[DFT-PBEsol] R8 Ge (space group R-3), (11-20) surface, 7.5 Å film, hydrogen-capped: ionisation energy = 4.62 eV
[r2SCAN+D3(BJ)] ordered Hf0.75Ti0.25S2 (space group P2/m, #10), 2D sheet, 2 layers: average nearest-neighbor distance = 2.481 Å, vertical height h between the lowest and highest atoms = 8.756 Å, mean layer spacing = 5.847 Å
[PW91] CGeSi2 (space group P3m1, #156) (remark: doubtful: it includes the strain energy of another functional's geometry): heat of formation = 0.36 eV per atom
[PET-OMat-S+D3(BJ) (machine-learned potential)] ordered In0.5Ga0.5Te (space group P-6m2, #187): mean atomic volume = 32.3 A^3/atom
[SevenNet-0+D3(BJ) (machine-learned potential)] GaAl4Sb5 (space group Cm), Hg substituting for Al (site 1 of 2), 1 in 12: substitution energy = 0.39 eV
[DFT-r2SCAN] Au2Th (space group P6/mmm, #191), neutral Au_{Th}, 36-atom cell, Th-rich (remark: doubtful): E_form = 3.99 eV
[BLYP] niobium mononitride(110) (space group I41md, #109), 4.1 Å film: work function φ = 2.14 eV [experiment: NbN (phase not stated): work function 3.92 eV]
[DFT-r2SCAN] CGe3Si3Sn(010) (space group Cm, #8), 11.4 Å film: work function φ = 4.39 eV